{"compound": "amorphous mixed oxide of indium, gallium and zinc in the atomic proportions 2:2:1", "system": "O atom (bonded to 2 In and 2 Ga at 1.86 to 2.31 Å), defect-free quenched configuration #3", "method": "r²SCAN with semicore states", "remark": "such values missed their lab check; a learned potential made the glass", "¹⁷O NMR quadrupolar coupling parameter C_Q [MHz]": 3.05}
{"compound": "amorphous mixed oxide of indium, gallium and zinc in the atomic proportions 1:1:2", "system": "O atom (bonded to 3 In and 1 Ga; 3.45 Å from the defect) at an O vacancy holding one H (charge -1; as H on metal; the missing O was bonded to 1 Ga and 2 Zn; nearest metals Zn at 1.6 Å, Zn at 1.9 Å, Ga at 2.0 Å, Zn at 2.9 Å and Ga at 3.3 Å)", "method": "DFT-r2SCAN", "remark": "such values missed their lab check; a learned potential made the glass; it may ionize in a larger cell; metals trap two of the electrons, and in HSE06 such forms are almost never as stable as charge +1", "¹⁷O NMR quadrupolar coupling parameter C_Q [MHz]": 2.98, "ηQ": 0.31}